First-principles data

Formula, Space group, System, Functional, Remark, Result
YCu4Zn2(100) surface, I4/mmm, 12.7 Å thick film, DFT (r2SCAN), -, mean nearest-neighbour (NN) spacing 2.475 Å; film thickness measured between the outermost atomic centers 11.78 Å; separation of the closest pair of atoms 2.370 Å
Ta4Al2CN, P-3m1, -, SevenNet-0 (machine-learned potential), -, B0 214 GPa
Ru3CuAl2, P-3m1, "(11-20) surface, 6.3 Å film", DFT-PBEsol, -, surface energy 2.46 J/m2
La2PdGe2, C2/m, -, r2SCAN+SOC, -, mean density of states in a window of roughly ±0.4 eV centred on EF 0.536 states/eV per atom
alpha-nickel(II) molybdate, C2/m, "tantalum dopant on a molybdenum site (TaMo) (site 1 of 2), substituted fraction x = 1/4", r2SCAN+rVV10, -, total spin moment per cell 7 μ_B; maximum spin magnetic moment on a single atom 1.637 μ_B
Pd2In(001) surface, Pnma, 8.2 Å thick film, r2SCAN+rVV10, -, mean density of states in a window of roughly ±0.2 eV centred on EF 0.366 states/eV per atom
A15 W3Si, Pm-3n, -, hybrid DFT (HSE06), -, ΔHf -0.04 eV/atom
Ni5Ga2Si, I4/mmm, -, HSE12s, -, mean density of states in a window of roughly ±0.4 eV centred on EF 0.336 states/eV per atom
Y5Bi4S, I4/m, -, DFT-PBEsol, -, mean density of states in a window of roughly ±0.2 eV centred on EF 0.261 states/eV per atom; G_VRH 36.79 GPa; isotropic Young's modulus in the Voigt–Reuss–Hill (VRH) scheme 92.71 GPa; C11 143.2 GPa; C12 37.05 GPa; C13 16.20 GPa
ordered Cd0.5Zn0.5Se(11-20) surface, R3m, 10.3 Å thick film, Stillinger-Weber (force field), -, surface energy 0.82 J/m2
Sr6Se2Te3S, Cm, -, hybrid DFT (HSE06), -, theoretical bandgap energy 2.51 eV
ScNi2Ge3, I4/mmm, -, DFT (LDA), -, mean density of states in a window of roughly ±0.4 eV centred on EF 0.524 states/eV per atom
RuAl6Si2, P31m, "neutral silicon monovacancy (VSi), supercell of 27 atoms", DFT-PBEsol, -, mean density of states in a window of roughly ±0.4 eV centred on EF 0.380 states/eV per atom
NbMoSn4, I4/mcm, -, DFT-PBEsol, -, mean density of states in a window of roughly ±0.4 eV centred on EF 0.590 states/eV per atom
M-type yttrium orthotantalate, -, "potassium dopant on an yttrium site (KY), substituted fraction x = 1/8", DFT-PBEsol, -, substitution energy E_sub 10.09 eV
NbRuCu4, F-43m, "palladium dopant on a ruthenium site (PdRu), dopant: Pd, 12.5%", MVS, -, mean density of states in a window of roughly ±0.4 eV centred on EF 0.536 states/eV per atom
ZrS3 (zirconium trisulphide), -, sheet, vdW-DF2, -, E_vac − E_VBM 6.42 eV
SrPt3Si2, P63/mmc, "Au substituting for Pt (7-fold site), 1 in 18", mBEEF, doubtful: it includes the strain energy of another functional's geometry, substitution energy E_sub 1.07 eV
Y4ScS4(100) surface, I4/m, 8.4 Å thick film, TASK, -, mean density of states in a window of roughly ±0.2 eV centred on EF 0.475 states/eV per atom
TiSi2C3(11-20) surface, P3m1, 9.4 Å thick film, DFT (LDA), -, theoretical lowest direct band-gap energy E_dir 0.844 eV
Ga4As2PBi, P-42m, -, GFN1-xTB (tight binding), -, "G_VRH 23.60 GPa; isotropic Young's modulus in the Voigt–Reuss–Hill (VRH) scheme 61.36 GPa; highest Γ-point phonon frequency of the simulation cell 249.3 cm⁻¹; E_mix (ref. Ga4As3Bi and Ga4P3Bi, both P-43m) -7.354 meV per atom; Poisson's ratio from the Hill-averaged bulk and shear moduli 0.300; isotropic aggregate VP 3.991 km/s"
Ca6AuAg, I4/mmm, "neutral hydrogen at an interstitial site (H_{i}), supercell of 32 atoms", DFT (r2SCAN), -, largest displacement of a host atom 0.125 Å
Cr3Si-type Mo3Sn, -, "yttrium dopant on a tin site (YSn), substituted fraction x = 1/8", hybrid DFT (HSE06), -, substitution energy E_sub 2.38 eV
MgCo6GaC2, Fm-3m, -, PBEsol+DMFT, -, largest screened d-shell local moment in the paramagnetic phase 0.318 μ_B; largest instantaneous d-electron local moment 1.443 μ_B